Calculated properties

Compound, Case, Theory, Remark, Result
a free-standing (010) film of 6 cation layers cut from polar orthorhombic (Pca21) HfO2, "polar axis c, with 1 × (3 O replaced by 2 N) on each face per 26 Å² cell", HSE06 on r2SCAN+rVV10 geometries, not checked against measurements; the k-mesh can miss a band edge, ionisation energy (mean of both faces) 7.18 eV; electron affinity (mean of both faces) 3.00 eV; computed band gap (counting any surface states) 4.18 eV
"free-standing ZrO2 slab (parent phase: antipolar orthorhombic Pbca, orientation: (010), cation layers: 4)", "hkl relative to a 10.1 Å × 5.3 Å × 5.1 Å cell, unpassivated", r2SCAN+rVV10, the same calculation in HSE06 missed its lab check; the k-mesh can miss a band edge, "ionisation energy (from the bulk band edge, mean of both faces) 8.88 eV"